Simulation summary

formula; system; functional; remark; shortest Sn-F bond length between adsorbate and surface [Å]; shortest N-Ga bond length between adsorbate and surface [Å]; largest Δr(Sn–N) upon adsorption [Å]; largest Δr(C–N) upon adsorption [Å]; largest Δr(C–H) upon adsorption [Å]
Sn(NMe2)4 adsorbed on fluorinated β-Ga2O3(010), with 2.9 terminal F and 8.7 bridging F per nm²; molecularly adsorbed at 0.73 per nm²; r²SCAN+rVV10; the surface is metastable, as it has a lower form; 2.26; 2.03; 0.151; 0.054; -0.013